{"compound": "tetragonal BaTiO3", "space_group": "P4mm", "experiment": "band gap = 3.3 eV (tetragonal)", "method": "r²SCANh", "calculated band gap [eV]": 3.08}